Simulation summary

With r2SCAN+rVV10, we obtain for a single B adatom on the Ir(111) surface a distance to the nearest Ir atom (at the easiest hop's saddle) of 1.93 Å, a height above the clean surface's outermost atom (at the easiest hop's saddle) of 1.31 Å, a Bader charge (at the easiest hop's saddle) of 0.62 e and a magnitude of its Hirshfeld spin moment (at the easiest hop's saddle) of 0.00 μB.